[PBEsol+U+V (U and V by linear response)] BaNi₄O₈ in R-3m, element: Ni: highest PBEsol+U+V on-site magnetic moment = 1.66 μB